* Ir-Ni compound Ir4Ni5 (I4/mmm): vdW-DF2 density of states within about 0.2 eV of the Fermi energy 1.565 states/eV per atom
* magnesium mercury telluride MgHg3Te4 (P-43m), point defect Ga_Hg, 1 in 12: r²SCAN+SOC (remark: doubtful) energy of substitution 0.1 eV